In3NPAs [Cm], (010) surface, 6.1 Å film | DFT-PBE | computed minimum vertical band gap 0.876 eV
tetragonal Ba4Sr(100) surface [I4/m], 16.2 Å thick | DFT-PBE | electron work function 2.34 eV
monoclinic Cd3MgS4 [P21/m] | DFT-r2SCAN | computed minimum vertical band gap 1.278 eV
gallium oxide, (0001)-oriented slab, ~9 Å thick, outermost Ga replaced by Lu | SCAN | E_vac − E_VBM 3.15 eV
RuAl, (110) film, about 11 Å thick, with Si for the outermost Al | DFT-PBE | electron work function 4.76 eV
monoclinic FeMnO8Ta2 [Cm] | PET-OMat-S (machine-learned potential) | V/N 13.2 A^3/atom
InAlO3 [R3c] | DFT-PBEsol | CBM effective mass 0.28 m_0
B1 sodium bromide, neutral O in an interstitial position (O_i), Na-rich limit, 32-atom supercell | DFT (LDA) (remark: doubtful: it includes the strain energy of another functional's geometry) | formation energy 0.34 eV
orthorhombic GeSeSnTe [Pmc21] | DFT-r2SCAN (remark: doubtful: it includes the strain energy of another functional's geometry) | formation energy -0.18 eV per atom
monoclinic MgS4Zn3 [Pm], substitutional As on the S site (As_S) (site 1 of 4), sublattice concentration 1/16 | DFT-PBEsol | total spin moment ms of the cell 0.999 Bohr magnetons | largest on-site spin moment 0.278 Bohr magnetons
FeCoB2 [I-4m2] | MACE-MPA-0 (machine-learned potential) | elastic stiffness coefficient c44 196.4 GPa
rhombohedral Al5As4P(11-20) surface [R3m], 6.0 Å thick | MS2 | computed energy gap 0.57 eV